Computed values

CdSnSb2 (I-42d), +2.4% biaxial strain in the (100) plane, other dimensions held; PBEsol (remark: without LO-TO splitting); highest zone-center phonon frequency 166 cm-1